Y₂Sc₂O [P4/mmm], neutral Sc vacancy (V_Sc) (14-fold site), 30-atom cell | r²SCAN | density of states within about 0.4 eV of the Fermi level 1.137 states/eV per atom